Mo4AlPt3 (Amm2) was studied in PET-OMat-S (machine-learned potential), where its atomic volume equals 15.4 A^3/atom.
sudovikovite (platinum diselenide) was studied in LDA (VWN)+SOC, where its N(E) within ~0.2 eV of E$_{F}$ equals 0.245 states/eV per atom and its Fermi-surface average of v$_{F}$ equals 3.656 10⁵ m/s.
Within r2SCAN, Pb2MgSnTe4 (R3m) is found to have an atomic volume of 32.2 A^3/atom.
LaTi$_{2}$Si$_{4}$ (I4/mmm, tetragonal) was studied in SOGGA, where its E$_{f}$ equals -0.68 eV per atom.